Compound; System; Theory; Remark; Reaction energy with each species adsorbed separately [eV]
the reaction Al(Me-amd)(CH3)2* → Al(CH3)2* + Me-amd* on Ru(10-11); Me-amd: N,N'-dimethylacetamidinate; RPBE//rev-vdW-DF2; this method puts whole depositions too far uphill; -0.59
the reaction MoCp(NO)* → Mo(NO)* + (Cp)* on Mo(321); -; r2SCAN+rVV10//rev-vdW-DF2; "this method puts whole depositions too far uphill; a ligand is bound by another atom than usual"; -0.27